Calculated properties

1. NH₃* + Br* → NH₂* + HBr* over Mo(110) at an Br precoverage of 6.2 per nm², 1.12 nm² cell: r²SCAN+rVV10//rev-vdW-DF2 (remark: the same calculation in rev-vdW-DF2 missed its lab check on clean surfaces' barriers; the barrier may be too high, as the path starts above the reactants' lowest state) energy barrier measured from the isolated adsorbed reactants 2.33 eV, activation energy of the reverse reaction from the separately adsorbed products 0.57 eV
2. surface reaction RhCl(PF₃)₂* + Si* ⟶ Rh(PF₃)₂* + SiCl* on the Rh(211) slab: optB88-vdW//rev-vdW-DF2 (remark: the same calculation in rev-vdW-DF2 missed its lab check; a bond is so stretched that an adsorbate may be little more than its pieces; the barrier may be far too high, as the path may not begin at the reactant's lowest pose; only an estimate, as no saddle converged; further bonds break past the saddle) energy barrier measured from the isolated adsorbed reactants 1.15 eV
3. surface reaction CH₃C(O)CHCHCHC* + O* ⟶ CH₃C(O)CHCCHC* + OH* on the Ru(0001) slab: RPBE//rev-vdW-DF2 energy barrier measured from the isolated adsorbed reactants 1.62 eV
4. c-[CH(O)CHCHCHCHCH]* + O* → c-[CCHCH(O)CHCHCH]* + OH* on Ir(111): r²SCAN+rVV10//rev-vdW-DF2 (remark: the same calculation in rev-vdW-DF2 missed its lab check) energy barrier measured from the isolated adsorbed reactants 1.83 eV